{"formula": "hexagonal Ge1 Mn3 Zr2", "sg": "No. 194", "xc": "r²SCAN", "calculated band gap [eV]": 0.0}
{"formula": "monoclinic Ge1 Se2 Te3 Y6", "sg": "No. 12", "xc": "r²SCAN+rVV10", "shear modulus [GPa]": 42.9, "Young's modulus [GPa]": 107, "Poisson ratio": 0.25, "density [g/cm³]": 5.96, "hydrostatic bulk modulus [GPa]": 71.9, "universal anisotropy index": 1.3}
{"formula": "Ca6AuSb2", "sg": "P-62m", "xc": "r²SCAN+rVV10", "reflectance (450 nm) [%]": 26, "reflectance (550 nm) [%]": 34, "reflectance (633 nm) [%]": 41, "reflectance (650 nm) [%]": 42}
{"formula": "hexagonal Ca1 La11", "sg": "No. 191", "xc": "r²SCAN", "mean Bader charge (Ca) [e]": 1.12, "mean Bader charge (La) [e]": -0.10}
{"formula": "orthorhombic Ca1 Cu1 La1 S3", "sg": "No. 62", "xc": "r²SCAN", "mean electron effective mass [m_e]": 1.10}
{"formula": "NaLi2IrCl8", "sg": "P-1", "xc": "r²SCAN+rVV10", "mean electron effective mass [m_e]": 13.00}
{"formula": "CsRbTl2Te2", "sg": "P-3m1", "xc": "r²SCAN+rVV10", "mean electron effective mass [m_e]": 0.41}
{"formula": "trigonal Cl6 Ga1 Hf1 Na1", "sg": "No. 163", "xc": "r²SCAN + spin-orbit coupling", "valence spin splitting [meV]": 0.00, "valence spin splitting coefficient α [eV Å]": 0.00, "conduction spin splitting [meV]": 0.00, "conduction spin splitting coefficient α [eV Å]": 0.00}
{"formula": "O1-nickel dioxide", "sg": "No. 164", "xc": "r²SCAN+U+rVV10", "bulk over shear modulus": 1.57, "longitudinal sound speed [km/s]": 5.50, "transverse sound speed [km/s]": 3.23, "mean sound speed [km/s]": 3.58, "Debye temperature [K]": 501, "minimum lattice thermal conductivity [W/(m K)]": 1.5}
{"formula": "orthorhombic potassium tetrabromoindate", "sg": "No. 52", "xc": "r²SCAN+rVV10", "gap slope with pressure [meV/GPa]": -6.4, "calculated gap slope with log volume [eV]": 0.09, "calculated least direct gap slope with log volume [eV]": 0.09, "hydrostatic bulk modulus [GPa]": 13.7}
{"formula": "orthorhombic Mn2 Sn1 Te4", "sg": "No. 62", "case": "recoil-free γ-ray resonance absorption by tin-119", "xc": "r²SCAN+rVV10", "isomer shift against CaSnO3 or SnO2 (Sn) [mm/s]": 1.96, "quadrupole splitting (Sn) [mm/s]": 0.07, "field gradient Vzz (Sn) [×10²¹ V/m²]": -0.78, "field gradient's asymmetry (Sn)": 0.39}
{"formula": "tetragonal At2 K2 O1 Rb2", "sg": "No. 139", "xc": "r²SCAN+rVV10", "energy above hull [meV/atom]": 0.0, "density [g/cm³]": 4.34, "formation energy with spin-orbit coupling [eV/atom]": -1.350}
{"formula": "cubic potassium hexabromostannate", "xc": "HSE06", "calculated least direct gap [eV]": 2.16, "calculated band gap with spin-orbit coupling [eV]": 2.05, "calculated least direct gap with spin-orbit coupling [eV]": 2.05}
{"formula": "orthorhombic S3 Sb1 Sr1", "sg": "No. 62", "xc": "r²SCAN", "wavelength (dip in reflectance) [nm]": 500, "reflectance (dip in reflectance) [%]": 25}
{"formula": "orthorhombic Ag5 Pd2 Pt1", "sg": "No. 71", "xc": "r²SCAN", "calculated band gap with spin-orbit coupling [eV]": 0.00}
{"formula": "SrAg2As2", "sg": "P4/nmm", "xc": "r²SCAN", "nearest neighbours (Ag–As) [Å]": 2.55, "nearest neighbours (Sr–As) [Å]": 3.36}
{"formula": "monoclinic K3 O4 Sb1", "sg": "No. 13", "xc": "r²SCAN", "bulk over shear modulus": 2.61, "longitudinal sound speed [km/s]": 4.66, "transverse sound speed [km/s]": 2.35, "mean sound speed [km/s]": 2.63, "Debye temperature [K]": 310, "minimum lattice thermal conductivity [W/(m K)]": 0.81}
{"formula": "tetragonal ordered Sr0.9375Ca0.0625", "sg": "No. 123", "xc": "r²SCAN", "states at the Fermi level per eV per atom of its element (Sr 4d)": 0.54, "states at the Fermi level per eV per atom of its element (Ca 3d)": 0.35}
{"formula": "orthorhombic Al4 Fe1 Ni1 Y2", "sg": "No. 38", "xc": "r²SCAN", "formation energy [eV/atom]": -0.5}
{"formula": "monoclinic Co1 La2", "sg": "No. 12", "xc": "r²SCAN", "mean Bader charge (La) [e]": 0.66, "mean Bader charge (Co) [e]": -1.32}
{"formula": "Zr3NiRhCuAl3", "sg": "P-6", "xc": "r²SCAN", "electrons per atom (filled shells, Cu 3d)": 9.6, "band centre from the Fermi level (filled shells, Cu 3d) [eV]": -3.57, "electrons per atom (filled shells, Al 3p)": 2.4, "band centre from the Fermi level (filled shells, Al 3p) [eV]": -2.91}
{"formula": "monoclinic Ca2 Rh1 Zn1", "sg": "No. 11", "xc": "r²SCAN", "electrons per atom (filled shells, Rh 4d)": 9.0, "band centre from the Fermi level (filled shells, Rh 4d) [eV]": -1.84, "electrons per atom (filled shells, Zn 3d)": 10, "band centre from the Fermi level (filled shells, Zn 3d) [eV]": -7.30}
{"formula": "monoclinic C3 Cr4 Ga3 Nb2", "sg": "No. 15", "xc": "r²SCAN", "net magnetic moment [μB/atom]": 0.0}
{"formula": "rhombohedral O12 P3 Zr2", "sg": "No. 167", "xc": "r²SCAN", "elastic constant (C11) [GPa]": 177, "elastic constant (C12) [GPa]": 104, "elastic constant (C13) [GPa]": 75.5, "elastic constant (C33) [GPa]": 73.5, "elastic constant (C44) [GPa]": 47.2, "elastic constant (C14) [GPa]": -9.5}
{"formula": "monoclinic Co1 O5 Sc1 Sr2", "sg": "No. 4", "xc": "r²SCAN+U", "quadrupole coupling size (Sc) [MHz]": 17.2, "highest NQR line (Sc) [MHz]": 3.66}
{"formula": "tetragonal Ni6 Sn1 V1", "sg": "No. 123", "xc": "r²SCAN", "mean Bader basin volume (V) [Å³]": 9.1, "mean Bader basin volume (Ni) [Å³]": 11.6, "mean Bader basin volume (Sn) [Å³]": 14.9}
{"formula": "cubic Fr2 I6 K1 Sc1", "sg": "No. 225", "xc": "r²SCAN+rVV10", "volume [Å³/atom]": 46}
{"formula": "hexagonal Be1 Np1 P1", "sg": "No. 194", "xc": "r²SCAN", "net magnetic moment [μB/atom]": 0.0}
{"formula": "VRh2Pd", "sg": "P4/mmm", "xc": "r²SCAN", "unscreened plasma energy of free electrons [eV]": 4.97, "least unscreened plasma energy over polarisations [eV]": 4.84, "lowest plasmon [eV]": 9.23, "plasmonic quality −ε1/ε2 at 633 nm": 0.31, "sunlight absorbed by an opaque piece [%]": 28, "daylight through a 10 nm film [%]": 9}
{"formula": "monoclinic F4 Na2 Pd1", "sg": "No. 14", "xc": "r²SCAN + spin-orbit coupling", "valence spin splitting [meV]": 0.00, "valence spin splitting coefficient α [eV Å]": 0.00, "conduction spin splitting [meV]": 0.00, "conduction spin splitting coefficient α [eV Å]": 0.00}
{"formula": "tetragonal F2 Mn1 S2 Sr2", "sg": "No. 115", "xc": "r²SCAN", "electrons per atom (filled shells, Mn 3d)": 5.4, "band centre from the valence band top (filled shells, Mn 3d) [eV]": -2.05, "electrons per atom (filled shells, S 3p)": 5.3, "band centre from the valence band top (filled shells, S 3p) [eV]": -1.82, "electrons per atom (filled shells, F 2p)": 5.8, "band centre from the valence band top (filled shells, F 2p) [eV]": -4.73}
{"formula": "CaMg4Ge2", "sg": "P42/mnm", "xc": "r²SCAN", "states at the Fermi level per eV per atom of its element (Ca 3d)": 0.44, "states at the Fermi level per eV per atom of its element (Ge 4s)": 0.030, "states at the Fermi level per eV per atom of its element (Ge 4p)": 0.25}